Simulation summary

When MgSe (zinc blende, F-43m) is measured, the band gap is 4.05 eV (300 K).
Q: What does DFT-HSE06 give for rock-salt magnesium selenide (Fm-3m)?
A: The calculated smallest direct gap is 3.52 eV and the bandgap calculated with spin–orbit coupling (SOC) is 2.51 eV.

Experimentally, InP (F-43m) has a band gap of 1.35 eV (cubic (-43m)).
Task: estimate the r2SCAN+rVV10 result for zinc-blende indium(III) phosphide (F-43m).
Answer: calculated smallest direct gap 1.06 eV